DFT results

| compound | space group | case | functional | remark | D(E) averaged from about 0.2 eV below to about 0.2 eV above EF [states/eV per atom] |
|---|---|---|---|---|---|
| SrAg2As2 | P4/nmm | (100) surface, 11.0 Å film | revPBE+D3(BJ) | - | 0.237 |
| TaNbC2(10-10) surface | #164 | 16.2 Å film | r2SCAN+SOC | doubtful | 0.402 |